Simulation summary

Compound  Symmetry  Case  Functional  Result
γ-indium monoselenide  -  In 3d5/2 core level  hybrid DFT (HSE06)  EB referred to the valence-band maximum (VBM) 441.74 eV
rhombohedral barium zirconium borate  R3̄  Zr 3d5/2 core level  hybrid DFT (HSE06)  EB referred to the valence-band maximum (VBM) 178.51 eV
boron oxide-I  -  B 1s core level, reference: ZrB2, in space group 191  DFT (r2SCAN)  EB referred to the valence-band maximum (VBM) 189.32 eV; XPS binding energy shift 1.42 eV; initial-state core-level shift -1.88 eV; final-state screening contribution to the chemical shift 3.29 eV
rhombohedral bismuth ferrite  R3m  O 1s core level, reference: IrO2, in space group 136  DFT (r2SCAN)  EB referred to the valence-band maximum (VBM) 528.31 eV; XPS binding energy shift -1.69 eV; initial-state core-level shift -2.38 eV; final-state screening contribution to the chemical shift 0.69 eV
B-tantalum pentoxide  -  O 1s core level, reference: IrO2, in space group 136  DFT (r2SCAN)  EB referred to the valence-band maximum (VBM) 528.01 eV; XPS binding energy shift -1.99 eV; initial-state core-level shift -3.40 eV; final-state screening contribution to the chemical shift 1.41 eV
monoclinic Ca₂FeN₂  C2/m  Ca 2p core level, reference: calcium, in space group 225  DFT (r2SCAN)  EB referred to the valence-band maximum (VBM) 345.08 eV; XPS binding energy shift -1.12 eV; initial-state core-level shift -2.44 eV; final-state screening contribution to the chemical shift 1.32 eV
2H-barium nickelate  -  Ba 3d5/2 core level  hybrid DFT (HSE06)  EB referred to the valence-band maximum (VBM) 772.99 eV
cubic Al₈SbAs₇  F4̄3m  Al 2p core level, reference: aluminium, in space group 225  DFT (r2SCAN)  EB referred to the valence-band maximum (VBM) 72.84 eV; XPS binding energy shift 0.14 eV; initial-state core-level shift -0.47 eV; final-state screening contribution to the chemical shift 0.61 eV
orthorhombic BaY₂S₄  Pnma  Ba 3d core level, reference: barium, in space group 229  DFT (r2SCAN)  EB referred to the valence-band maximum (VBM) 779.03 eV; XPS binding energy shift -1.47 eV; initial-state core-level shift -2.90 eV; final-state screening contribution to the chemical shift 1.43 eV
tetragonal BaAgTeF  P4/nmm  Ag 3d core level, reference: silver, in space group 225  DFT (r2SCAN)  EB referred to the valence-band maximum (VBM) 368.18 eV; XPS binding energy shift -0.12 eV; initial-state core-level shift -0.97 eV; final-state screening contribution to the chemical shift 0.85 eV
BiSc3S6  P21/m  Sc 2p3/2 core level  hybrid DFT (HSE06)  EB referred to the valence-band maximum (VBM) 399.15 eV
orthorhombic GaAl₃N₄  Pmn2₁  Ga 2p core level, reference: gallium, in space group 64  DFT (r2SCAN)  EB referred to the valence-band maximum (VBM) 1115.32 eV; XPS binding energy shift -1.08 eV; initial-state core-level shift -2.70 eV; final-state screening contribution to the chemical shift 1.62 eV
monoclinic KMoO₃(IO₃)  P2₁/c  Mo 3d core level, reference: molybdenum, in space group 229  DFT (r2SCAN)  EB referred to the valence-band maximum (VBM) 229.92 eV; XPS binding energy shift 2.02 eV; initial-state core-level shift 0.22 eV; final-state screening contribution to the chemical shift 1.80 eV
tetragonal SrAg₂V₄O₁₂  P4/nbm  O 1s core level, reference: IrO2, in space group 136  DFT (r2SCAN)  EB referred to the valence-band maximum (VBM) 528.96 eV; XPS binding energy shift -1.04 eV; initial-state core-level shift -2.10 eV; final-state screening contribution to the chemical shift 1.06 eV
orthorhombic strontium orthostannate  Cmce  Sn 3d5/2 core level  hybrid DFT (HSE06)  EB referred to the valence-band maximum (VBM) 480.63 eV
MgB9N  R-3m  B 1s core level  hybrid DFT (HSE06)  EB referred to the valence-band maximum (VBM) 186.81 eV
orthorhombic silver selenate  Fddd  Se 3d core level, reference: 2H-NbSe2, in space group 194  DFT (r2SCAN)  EB referred to the valence-band maximum (VBM) 58.16 eV; XPS binding energy shift 5.06 eV; initial-state core-level shift 3.77 eV; final-state screening contribution to the chemical shift 1.29 eV
chalcopyrite AgGaSe2  I-42d  Se 3d5/2 core level  hybrid DFT (HSE06)  EB referred to the valence-band maximum (VBM) 52.92 eV
K4PbF6  R-3c  Pb 4f core level, reference: lead, in space group 225  DFT (r2SCAN)  EB referred to the valence-band maximum (VBM) 137.01 eV; XPS binding energy shift 0.11 eV; initial-state core-level shift -2.51 eV; final-state screening contribution to the chemical shift 2.62 eV
CuAu-I GaAlAs₂  -  Al 2p3/2 core level  hybrid DFT (HSE06)  EB referred to the valence-band maximum (VBM) 72.75 eV
rhombohedral PZT 50/50  R3m  Zr 3d5/2 core level  hybrid DFT (HSE06)  EB referred to the valence-band maximum (VBM) 178.22 eV
triclinic BaFe₂(PO₄)₂  P1  Ba 3d5/2 core level  r²SCAN+U  EB referred to the valence-band maximum (VBM) 778.66 eV
hexagonal WSi2  P6222  Si 2p3/2 core level  hybrid DFT (HSE06)  EB referred to the valence-band maximum (VBM) 100.37 eV
α-Ga₄GeO₈  -  Ga 2p3/2 core level  hybrid DFT (HSE06)  EB referred to the valence-band maximum (VBM) 1111.97 eV
orthorhombic BaTeS₃  Pnma  S 2p core level, reference: 2H-TaS2, in space group 194  DFT (r2SCAN)  EB referred to the valence-band maximum (VBM) 160.52 eV; XPS binding energy shift -0.29 eV; initial-state core-level shift -0.72 eV; final-state screening contribution to the chemical shift 0.43 eV
tetragonal Li₂SrGeS₄  I4̄2m  Ge 3d core level, reference: germanium, in space group 227  DFT (r2SCAN)  EB referred to the valence-band maximum (VBM) 29.55 eV; XPS binding energy shift 0.19 eV; initial-state core-level shift -0.46 eV; final-state screening contribution to the chemical shift 0.66 eV
Ca2CrNbO6  P21/c  Cr 2p3/2 core level  r²SCAN+U  EB referred to the valence-band maximum (VBM) 577.41 eV
monoclinic lanthanum oxyorthosilicate  P2₁/c  Si 2p core level, reference: silicon, in space group 227  DFT (r2SCAN)  EB referred to the valence-band maximum (VBM) 98.88 eV; XPS binding energy shift 0.09 eV; initial-state core-level shift -1.85 eV; final-state screening contribution to the chemical shift 1.94 eV
6H-Ba₄Ta₂O₉  P6₃/m  Ba 3d core level, reference: barium, in space group 229  DFT (r2SCAN)  EB referred to the valence-band maximum (VBM) 778.13 eV; XPS binding energy shift -2.37 eV; initial-state core-level shift -4.35 eV; final-state screening contribution to the chemical shift 1.97 eV
orthorhombic Sm₂SiO₄Se  Pbcm  O 1s core level  hybrid DFT (HSE06)  EB referred to the valence-band maximum (VBM) 529.83 eV
tetragonal Ba₄Sn₃O₁₀  I4/mmm  Sn 3d5/2 core level  hybrid DFT (HSE06)  EB referred to the valence-band maximum (VBM) 480.90 eV
VO2  Pmma  O 1s core level  r²SCAN+U  EB referred to the valence-band maximum (VBM) 528.72 eV